formula, symmetry, case, method, remark, phononic thermal conductivity at 300 K with 1 × 10²¹ defects per cubic centimetre [W m-1 K-1]
4H-SiC, P63mc, "Ag on C's site, 4H polytype, hexagonal (h) C site, charge +3, no free-carrier scattering, averaged over directions", PBEsol (partly with r²SCAN force constants) + T-matrix and Boltzmann transport, "the same calculation in r2SCAN missed its lab check on dopants that give free carriers; the defect's scattering is probably a little low; rough, as it's largely extrapolated to long waves; from a small supercell, whose images affect the defect strongly", 32.0